First-principles data

non-crystalline Ga-Zn oxide of metal composition Ga:Zn = 2:1, O atom (neighbours Ga at 1.86 Å (which has 4 O), Zn at 2.00 Å (4 O), Zn at 2.01 Å (4 O), Zn at 2.15 Å (4 O)), sample from quench run 8, no defects, structurally rearranged to lower energy, line broadening of 1 eV, absolute energy scale set by the measured peak of ZnO | LAK with a full core hole on r2SCAN geometries (remark: not checked against measurements; a learned potential made the glass) | σ_peak of the O K-edge absorption (single peak) 1.32 Mb
amorphous In-Ga-Zn oxide (In:Ga:Zn = 1:2:1), O atom (neighbours Ga at 1.84 Å (which has 5 O), Ga at 1.86 Å (5 O), Zn at 2.08 Å (5 O), Zn at 2.09 Å (4 O)), defect-free, quenched sample 5, 1 eV broadening, energy scale calibrated to ZnO's measured peak | LAK with a full core hole on r2SCAN geometries (remark: not checked against measurements; a learned potential made the glass) | oxygen K-edge photoabsorption cross section at peak 1 of 2 0.86 Mb | O K-edge XAS peak cross-section (peak 2 of 2) 0.99 Mb
non-crystalline In-Ga oxide of metal composition In:Ga = 3:1, O atom (neighbours In at 2.13 Å (which has 6 O), In at 2.14 Å (5 O), In at 2.19 Å (6 O), In at 2.20 Å (7 O)), defect-free, melt-quenched sample 7, broadened by 1 eV, energy scale aligned to the experimental peak of ZnO | r2SCAN with half a core hole (remark: not checked against measurements; a learned potential made the glass) | oxygen K-edge photoabsorption cross section at peak 1 of 3 1.27 Mb | O K-edge XAS peak cross-section (peak 2 of 3) 0.91 Mb | oxygen K-edge X-ray absorption cross section at peak 3 of 3 0.81 Mb
amorphous InGaZnO4 of low density (5.53 g/cm³), O atom (neighbours Ga at 1.93 Å (which has 4 O), Ga at 1.96 Å (4 O), Ga at 1.97 Å (4 O), Ga at 2.13 Å (5 O); 2.21 Å from the defect) at an O vacancy (charge +2; the missing O was bonded to 2 Ga and 1 Zn; nearest metals Ga at 1.8 Å, Zn at 2.0 Å, Ga at 2.1 Å, Ga at 3.3 Å and Ga at 3.7 Å), 1 eV broadening, energy scale calibrated to ZnO's measured peak | LAK with a full core hole on r2SCAN geometries (remark: not checked against measurements; a learned potential made the glass) | σ_peak of the O K-edge absorption (single peak) 1.40 Mb
non-crystalline Ga-Zn oxide of metal composition Ga:Zn = 1:2, O atom (neighbours Ga at 1.88 Å (which has 4 O), Ga at 1.88 Å (4 O), Zn at 1.95 Å (4 O)), defect-free, melt-quenched sample 5, broadened by 1 eV, energy scale aligned to the experimental peak of ZnO | r2SCAN with half a core hole (remark: not checked against measurements; a learned potential made the glass) | oxygen K-edge photoabsorption cross section at peak 1 of 3 1.45 Mb | O K-edge XAS peak cross-section (peak 2 of 3) 0.88 Mb | oxygen K-edge X-ray absorption cross section at peak 3 of 3 0.65 Mb
non-crystalline In-Ga oxide of metal composition In:Ga = 1:2, mean spectrum of 8 random O atoms, defect-free, melt-quenched sample 2, broadened by 1 eV, energy scale aligned to the experimental peak of ZnO | LAK with a full core hole on r2SCAN geometries (remark: not checked against measurements; a learned potential made the glass) | σ_peak of the O K-edge absorption (single peak) 0.89 Mb
non-crystalline In-Zn oxide of metal composition In:Zn = 2:1, O atom (neighbours Zn at 1.98 Å (which has 4 O), Zn at 2.00 Å (4 O), Zn at 2.16 Å (4 O), In at 2.20 Å (5 O); 1.61 Å from the defect) at an O vacancy (charge +2; the missing O was bonded to 1 In and 3 Zn; nearest metals Zn at 1.8 Å, Zn at 2.0 Å, In at 2.7 Å, Zn at 2.7 Å and In at 3.3 Å), smeared by 1 eV, energy axis anchored to the peak position measured for ZnO | r2SCAN with a full core hole (remark: not checked against measurements; a learned potential made the glass) | oxygen K-edge photoabsorption cross section at peak 1 of 2 1.10 Mb | O K-edge XAS peak cross-section (peak 2 of 2) 0.79 Mb
a-InGaZnO (In:Ga:Zn = 1:4:1), O atom (of a hydroxyl; neighbours Ga at 1.93 Å (which has 4 O), Ga at 1.98 Å (5 O); H at 1.003 Å; 1.0 Å from the defect) at interstitial H (charge +1; as a hydroxyl; nearest metals Ga at 2.3 Å, Ga at 2.4 Å, Ga at 2.7 Å, Ga at 3.0 Å and Ga at 3.0 Å), smeared by 1 eV, energy axis anchored to the peak position measured for ZnO | LAK with a full core hole on r2SCAN geometries (remark: not checked against measurements; a learned potential made the glass) | oxygen K-edge photoabsorption cross section at peak 1 of 3 1.13 Mb | O K-edge XAS peak cross-section (peak 2 of 3) 1.14 Mb | oxygen K-edge X-ray absorption cross section at peak 3 of 3 1.14 Mb